DFT results

crystal  space group  system  theory  result
Ga<sub>2</sub>Pd<sub>2</sub>LaBa  -  (11-20) film, roughly 9 Å in thickness, outermost Ga sites occupied by Sn  WC  work function Φ 3.08 eV
Al<sub>6</sub>CuLi<sub>3</sub>Ni<sub>2</sub>Y<sub>6</sub>  P-6, no. 174  -  PET-OMat-S (machine-learned potential)  formation energy -0.37 eV per atom